DFT results

MACE-MPA-0+D3(BJ) (machine-learned potential) predicts that a sheet of ZrTiN₂I₂ (Pmm2, #25) (1 layer) has a ΔEf of -1.42 eV atom⁻¹. MACE-MPA-0 (machine-learned potential) predicts that Si₂GeSn (R3m, #160) has a ΔEf of 0.11 eV atom⁻¹. rSCAN predicts that LiSi2N3 (Cmc21) (remark: doubtful: it includes the strain energy of another functional's geometry) has a ΔEf of -1.28 eV atom⁻¹. PBE gives ZrTiC₂ (R-3m, #166) (remark: doubtful: it includes the strain energy of another functional's geometry) a ΔEf of -0.84 eV atom⁻¹. PBE predicts that CdHgZnTe₃ (Imm2, #44) has a ΔEf of -0.35 eV atom⁻¹. r2SCAN+D3(BJ) predicts that InGaAlP3 (Cm) (remark: doubtful: it includes the strain energy of another functional's geometry) has a ΔEf of -0.53 eV atom⁻¹. revPBE+D3(BJ) predicts that CsLiBr₂ (P4/nmm, #129) has a ΔEf of -1.94 eV atom⁻¹. SevenNet-0 (machine-learned potential) predicts that Hg₂ZnSTe₂ (Imm2, #44) has a ΔEf of -0.28 eV atom⁻¹.